Ru5Pt (space group P-62m), iridium replacing ruthenium (IrRu) (next to 3 Pt and 9 Ru), 1 of 30 replaced by r2SCAN → density of states within about 0.4 eV of the Fermi level 0.924 states/eV per atom